Computed values

Formula & Case & Theory & Remark & xx component of the bulk stress tensor at equal strain (x along the 4.86 Å in-plane cell vector, positive for tension) [GPa] & Normal stress in the film plane at 90° to the 4.86 Å cell edge for bulk material under identical strain (compression negative) [GPa] & Magnitude of the in-plane shear component of the bulk stress tensor at the same strain (x along the 4.86 Å cell vector) [GPa] & Diagonal component of the surface stress tensor along the 4.86 Å cell edge (tension positive) [N/m] & Surface stress f_⊥ (perpendicular to the 4.86 Å cell edge, positive for tension) [N/m] & Magnitude of the shear component of the surface stress along the 4.86 Å axis [N/m] \\
\hline
slab model of the orthorhombic Pca21 HfO2 (101) surface (free-standing, 8 cation layers) & polar axis c, at -3% biaxial strain, with 1 × (OH⁻ added on the positive face and H⁺ added on the negative face) per 34 Å² cell & r2SCAN+rVV10 & not checked against measurements & -14.29 & -13.89 & 0.06 & 1.85 & 5.83 & 1.39 \\